DFT results

gas-phase ion-pair formation e⁻ + ZrCl4(SMe2) → ZrCl4⁻ + Me2S⁺ + e⁻ by r2SCAN-D4//ωB97X-D3(BJ) (remark: not checked against measurements) => thermochemical threshold at 0 K 7.61 eV
EI fragmentation P(OH)3 + e⁻ → [OH]⁺ + P(OH)2 + 2e⁻ (gas phase) by ωB97M-V//ωB97X-D3(BJ) (remark: not checked against measurements) => thermochemical threshold at 0 K 17.50 eV